{"formula": "unsupported (001) nanosheet comprising 6 cationic layers of m-HfO2 (P21/c)", "case": "surface excess of 2 O per 26 Å² on each side, as peroxo species", "xc": "r2SCAN+rVV10", "remark": "not checked against measurements; the k-mesh can miss a band edge", "mean ionization potential (IP) of the top and bottom surfaces [eV]": 7.70, "EA (average of both surfaces) [eV]": 4.16, "calculated band gap (counting any surface states) [eV]": 3.53}